Compound  Symmetry  Functional  Result
Mn11FeP12O48  Pm  r2SCAN+U  average atomic basin volume of manganese from Bader analysis 8.5 Å^3; average atomic basin volume of iron from Bader analysis 8.0 Å^3; average atomic basin volume of phosphorus from Bader analysis 2.7 Å^3; average atomic basin volume of oxygen from Bader analysis 14.5 Å^3
Pd6CrV  P4/mmm  r²SCAN  G-modulus 65.9 GPa; Young's modulus (Y) 176 GPa; Poisson's ratio ν 0.33; volumetric mass density 10.5 g cm⁻³; incompressibility K 174 GPa; Ranganathan–Ostoja-Starzewski anisotropy index 1.6
Zn2BaSi2O7  Cmcm  r²SCAN  abs(CQ) for Zn 3.45 MHz; max. NQR freq. (Zn) 0.937 MHz; Vzz at the Si nucleus 3.11 ×10²¹ V/m²; ηQ(Si) 0.59
NaPmTe2  R-3m  r2SCAN+rVV10  formation energy per atom -1.58 eV per atom